DFT results

HISS run on interstitial H near the interface of amorphous SiO2 on amorphous InGaZnO4 (model 2), 0.6 Å into the amorphous InGaZnO4 from interface 1, bonded to 1 O at charge +1, bonded to 1 In + 1 Zn at charge -1 (remark: one site in one model; one charge is only metastable; the glass itself may hold the carrier; includes a wider rearrangement of the stack; the same calculation in HSE06 missed its lab check) finished: ε(+1/-1) − E_VBM, a-InGaZnO4 = 3.77 eV